Simulation summary

O8RbTe2Y in C2/c, monoclinic / r2SCAN shifted to the HSE06 gap / static index of refraction (electronic only) 1.91 / electronic contribution to the dielectric constant 3.63 / real part of the complex refractive index at 589 nm 1.94 / long-wavelength Δn 0.030 / optical anisotropy Δn (589 nm) 0.038 / Abbe number V_d 35
AuBaSbSr in F-43m, cubic / r2SCAN+rVV10 shifted to the HSE06 gap / static index of refraction (electronic only) 4.05 / electronic contribution to the dielectric constant 16.4 / real part of the complex refractive index at 589 nm 3.01 / direct absorption edge (α = 1 μm⁻¹) 1.34 eV / calculated absorption threshold measured from the band-gap energy 0.44 eV / direct absorption edge (α = 10 μm⁻¹) 1.35 eV
NaLiNi2F6 in R3 / r2SCAN+U shifted to the HSE06 gap / static index of refraction (electronic only) 1.48 / electronic contribution to the dielectric constant 2.20 / real part of the complex refractive index at 589 nm 1.49 / long-wavelength Δn 0.001 / optical anisotropy Δn (589 nm) 0.001 / Abbe number V_d 68
BiLaO6Sr2 in P21/c, monoclinic / r2SCAN shifted to the HSE06 gap / static index of refraction (electronic only) 1.99 / electronic contribution to the dielectric constant 3.95 / real part of the complex refractive index at 589 nm 2.04 / long-wavelength Δn 0.021 / optical anisotropy Δn (589 nm) 0.023 / Abbe number V_d 24
As3Ca3La in P213, cubic / r2SCAN+rVV10 shifted to the HSE06 gap / static index of refraction (electronic only) 3.14 / electronic contribution to the dielectric constant 9.86 / real part of the complex refractive index at 589 nm 4.05 / direct absorption edge (α = 1 μm⁻¹) 1.70 eV / calculated absorption threshold measured from the band-gap energy 0.03 eV / direct absorption edge (α = 10 μm⁻¹) 2.15 eV
Br6In2KTi in P-1, triclinic / r2SCAN+U+rVV10 shifted to the HSE06 gap / static index of refraction (electronic only) 2.03 / electronic contribution to the dielectric constant 4.10 / real part of the complex refractive index at 589 nm 2.14 / long-wavelength Δn 0.061 / optical anisotropy Δn (589 nm) 0.088 / direct absorption edge (α = 1 μm⁻¹) 2.47 eV
Ga2NaTe4Tl in I422, tetragonal / r2SCAN+rVV10 shifted to the HSE06 gap / static index of refraction (electronic only) 3.17 / electronic contribution to the dielectric constant 10.0 / real part of the complex refractive index at 589 nm 3.91 / long-wavelength Δn 0.209 / optical anisotropy Δn (589 nm) 0.254 / direct absorption edge (α = 1 μm⁻¹) 1.76 eV
Na3Te6ThTi2 in C2/m, monoclinic / r2SCAN+rVV10 shifted to the HSE06 gap / static index of refraction (electronic only) 3.06 / electronic contribution to the dielectric constant 9.34 / real part of the complex refractive index at 589 nm 3.05 / long-wavelength Δn 0.797 / optical anisotropy Δn (589 nm) 0.466 / direct absorption edge (α = 1 μm⁻¹) 0.96 eV
K6RhF12 in P-1 / r2SCAN shifted to the HSE06 gap / static index of refraction (electronic only) 1.50 / electronic contribution to the dielectric constant 2.24 / real part of the complex refractive index at 589 nm 1.55 / long-wavelength Δn 0.129 / optical anisotropy Δn (589 nm) 0.204 / direct absorption edge (α = 1 μm⁻¹) 2.61 eV
Ba2Cu3ScO6 in P4/mmm / r2SCAN shifted to the HSE06 gap / static index of refraction (electronic only) 2.21 / electronic contribution to the dielectric constant 4.87 / real part of the complex refractive index at 589 nm 2.33 / long-wavelength Δn 0.342 / optical anisotropy Δn (589 nm) 0.449 / direct absorption edge (α = 1 μm⁻¹) 3.45 eV
CrMo2O6V in R3, rhombohedral / r2SCAN+U shifted to the HSE06 gap / static index of refraction (electronic only) 2.43 / electronic contribution to the dielectric constant 5.92 / real part of the complex refractive index at 589 nm 2.76 / long-wavelength Δn 0.118 / optical anisotropy Δn (589 nm) 0.369 / direct absorption edge (α = 1 μm⁻¹) 2.07 eV
Cl3RbYb in P63/mmc, hexagonal / r2SCAN+rVV10 shifted to the HSE06 gap / static index of refraction (electronic only) 1.71 / electronic contribution to the dielectric constant 2.91 / real part of the complex refractive index at 589 nm 1.78 / long-wavelength Δn 0.152 / optical anisotropy Δn (589 nm) 0.270 / direct absorption edge (α = 1 μm⁻¹) 2.61 eV
BaN2Si in Cmce, orthorhombic / r2SCAN shifted to the HSE06 gap / static index of refraction (electronic only) 2.16 / electronic contribution to the dielectric constant 4.67 / real part of the complex refractive index at 589 nm 2.22 / long-wavelength Δn 0.024 / optical anisotropy Δn (589 nm) 0.028 / Abbe number V_d 26
C12H9GdN2O8 in Cc, monoclinic / r2SCAN+rVV10 shifted to the HSE06 gap / static index of refraction (electronic only) 1.87 / electronic contribution to the dielectric constant 3.48 / real part of the complex refractive index at 589 nm 1.97 / long-wavelength Δn 0.432 / optical anisotropy Δn (589 nm) 0.559 / Abbe number V_d 8.8
C13H13ClN2O in P-1, triclinic / r2SCAN+rVV10 shifted to the HSE06 gap / static index of refraction (electronic only) 1.91 / electronic contribution to the dielectric constant 3.66 / real part of the complex refractive index at 589 nm 2.05 / long-wavelength Δn 0.584 / optical anisotropy Δn (589 nm) 0.717 / Abbe number V_d 5.5
C6H6N4O2 in P-1, triclinic / r2SCAN+rVV10 shifted to the HSE06 gap / static index of refraction (electronic only) 1.78 / electronic contribution to the dielectric constant 3.18 / real part of the complex refractive index at 589 nm 1.83 / long-wavelength Δn 0.341 / optical anisotropy Δn (589 nm) 0.372 / Abbe number V_d 25
C14H20N6NiS4 in P-1, triclinic / r2SCAN+rVV10 shifted to the HSE06 gap / static index of refraction (electronic only) 1.90 / electronic contribution to the dielectric constant 3.60 / real part of the complex refractive index at 589 nm 2.06 / long-wavelength Δn 0.492 / optical anisotropy Δn (589 nm) 0.719 / direct absorption edge (α = 1 μm⁻¹) 2.38 eV
C11H9ClN2 in P-1, triclinic / r2SCAN+rVV10 shifted to the HSE06 gap / static index of refraction (electronic only) 1.87 / electronic contribution to the dielectric constant 3.51 / real part of the complex refractive index at 589 nm 1.95 / long-wavelength Δn 0.482 / optical anisotropy Δn (589 nm) 0.578 / Abbe number V_d 15
BiCeNSe2 in P4/nmm, tetragonal / r2SCAN+rVV10 shifted to the HSE06 gap / static index of refraction (electronic only) 4.22 / electronic contribution to the dielectric constant 17.8 / real part of the complex refractive index at 589 nm 3.73 / long-wavelength Δn 1.086 / optical anisotropy Δn (589 nm) 0.341 / direct absorption edge (α = 1 μm⁻¹) 1.02 eV
O12P4Sn in C2/c, monoclinic / r2SCAN shifted to the HSE06 gap / static index of refraction (electronic only) 1.61 / electronic contribution to the dielectric constant 2.59 / real part of the complex refractive index at 589 nm 1.62 / long-wavelength Δn 0.022 / optical anisotropy Δn (589 nm) 0.023 / Abbe number V_d 71
Br3HLa2 in C2/m, monoclinic / r2SCAN+rVV10 shifted to the HSE06 gap / static index of refraction (electronic only) 3.04 / electronic contribution to the dielectric constant 9.23 / real part of the complex refractive index at 589 nm 1.70 / long-wavelength Δn 0.709 / optical anisotropy Δn (589 nm) 1.325 / direct absorption edge (α = 1 μm⁻¹) 0.65 eV
MgO4PdZn in Imma, orthorhombic / r2SCAN shifted to the HSE06 gap / static index of refraction (electronic only) 2.34 / electronic contribution to the dielectric constant 5.45 / real part of the complex refractive index at 589 nm 2.48 / long-wavelength Δn 0.123 / optical anisotropy Δn (589 nm) 0.118 / direct absorption edge (α = 1 μm⁻¹) 2.96 eV
C6H6NO5P in Fdd2, orthorhombic / r2SCAN+rVV10 shifted to the HSE06 gap / static index of refraction (electronic only) 1.72 / electronic contribution to the dielectric constant 2.97 / real part of the complex refractive index at 589 nm 1.76 / long-wavelength Δn 0.152 / optical anisotropy Δn (589 nm) 0.165 / Abbe number V_d 30
Br6CsMoTl in P-31c, trigonal / r2SCAN+U+rVV10 shifted to the HSE06 gap / static index of refraction (electronic only) 2.07 / electronic contribution to the dielectric constant 4.27 / real part of the complex refractive index at 589 nm 2.06 / long-wavelength Δn 0.187 / optical anisotropy Δn (589 nm) 0.221 / direct absorption edge (α = 1 μm⁻¹) 1.46 eV
PtAu2F8 in P-1 / r2SCAN+rVV10 shifted to the HSE06 gap / static index of refraction (electronic only) 2.34 / electronic contribution to the dielectric constant 5.47 / real part of the complex refractive index at 589 nm 1.99 / long-wavelength Δn 0.818 / optical anisotropy Δn (589 nm) 1.601 / direct absorption edge (α = 1 μm⁻¹) 1.42 eV
AsGaOSr in P63mc, hexagonal / r2SCAN shifted to the HSE06 gap / static index of refraction (electronic only) 2.60 / electronic contribution to the dielectric constant 6.78 / real part of the complex refractive index at 589 nm 3.02 / long-wavelength Δn 0.516 / optical anisotropy Δn (589 nm) 0.957 / direct absorption edge (α = 1 μm⁻¹) 2.17 eV
BaZrMoN4 in P21/m / r2SCAN shifted to the HSE06 gap / static index of refraction (electronic only) 2.53 / electronic contribution to the dielectric constant 6.42 / real part of the complex refractive index at 589 nm 2.70 / long-wavelength Δn 0.241 / optical anisotropy Δn (589 nm) 0.260 / direct absorption edge (α = 1 μm⁻¹) 2.71 eV
Ag4SiO4 (silver orthosilicate) in P42/n, tetragonal / r2SCAN shifted to the HSE06 gap / static index of refraction (electronic only) 2.22 / electronic contribution to the dielectric constant 4.91 / real part of the complex refractive index at 589 nm 2.38 / long-wavelength Δn 0.009 / optical anisotropy Δn (589 nm) 0.033 / direct absorption edge (α = 1 μm⁻¹) 2.42 eV
ordered Tl2Te0.5Se0.5 in P21/m, monoclinic / r2SCAN+rVV10 shifted to the HSE06 gap / static index of refraction (electronic only) 3.99 / electronic contribution to the dielectric constant 15.9 / real part of the complex refractive index at 589 nm 4.77 / long-wavelength Δn 0.431 / optical anisotropy Δn (589 nm) 0.766 / direct absorption edge (α = 1 μm⁻¹) 1.16 eV
Cl8CoLi5 in Cmmm, orthorhombic / r2SCAN+U shifted to the HSE06 gap / static index of refraction (electronic only) 1.83 / electronic contribution to the dielectric constant 3.34 / real part of the complex refractive index at 589 nm 1.88 / long-wavelength Δn 0.012 / optical anisotropy Δn (589 nm) 0.016 / Abbe number V_d 18
FeGd2O7Sb in Imma, orthorhombic / r2SCAN+U shifted to the HSE06 gap / static index of refraction (electronic only) 2.06 / electronic contribution to the dielectric constant 4.22 / real part of the complex refractive index at 589 nm 2.11 / long-wavelength Δn 0.058 / optical anisotropy Δn (589 nm) 0.074 / Abbe number V_d 26
C8H22I6N2Sn2 in C2/c, monoclinic / r2SCAN+rVV10 shifted to the HSE06 gap / static index of refraction (electronic only) 2.11 / electronic contribution to the dielectric constant 4.47 / real part of the complex refractive index at 589 nm 2.26 / long-wavelength Δn 0.109 / optical anisotropy Δn (589 nm) 0.193 / Abbe number V_d 8.6